Simulation summary

We ran LAK on r2SCAN geometries on an O atom (bonded to 1 In, 1 Ga and 2 Zn; 2.41 Å from the defect) at an O vacancy holding two H (charge 0; as two H on metals; the missing O was bonded to 1 In and 2 Ga; nearest metals Ga at 1.6 Å, In at 2.2 Å, Ga at 2.5 Å, Zn at 2.9 Å and Ga at 3.6 Å) in InGaZnO4 (amorphous, low density, 5.53 g/cm³) (remark: such values missed their lab check; a learned potential made the glass) and found that its ¹⁷O quadrupole coupling constant (C_Q) is -2.07 MHz.